Simulation summary

## Sr2NbSbO7 in Cm
LAK results
remark: doubtful: it includes the strain energy of another functional's geometry
mixing energy relative to Sr2Nb2O7 and Sr2Sb2O7 in the Cmc21 structure: -12.62 meV/atom

## Sr4NbSb3O14 in Cm
LDA results
remark: doubtful: it includes the strain energy of another functional's geometry
mixing energy relative to Sr2Nb2O7 and Sr2Sb2O7 in the Cmc21 structure: -8.429 meV/atom